First-principles data

Calculations on Sc3NTe3 (P2_1/c) with r²SCAN yield an electron effective mass at 6° from the normal to the ab plane of 0.73 m0, a me* (6° from [100]) of 1.5 m0 and an electron effective mass along b of 2.8 m0. Calculations on Tl3OBr (P6_3/mmc) with r2SCAN+rVV10 yield an electron eff. mass (ab plane) of 0.20 m0 and an electron effective mass along [001] of 2.1 m0.